Ca on Zr's site next to F on O's site in monoclinic ZrO2 (space group P21/c) (charge 0, spin 1/2, on the O site with 3 Zr at a mean 2.09 Å, about C1 symmetry, nucleus: F with 2 Zr at 2.11 to 2.25 Å and 1 Ca at 2.23 Å, part of the defect, 2.95 Å from the atom with the most spin) was studied in r²SCAN on HSE06 geometries (remark: this charge is never the stable one; in a test radical the isotropic part was over 25% off the all-electron value), where its isotropic ¹⁹F hyperfine coupling constant equals -0.38 MHz and its anisotropic ¹⁹F hyperfine constant b (A∥ = a + 2b) equals 2.97 MHz.